DFT results

crystal  space group  functional  remark  formation energy [eV per atom]
triclinic AsCdP3Si2Zn  P1, no. 1  HSE06  doubtful: it includes the strain energy of another functional's geometry  -0.30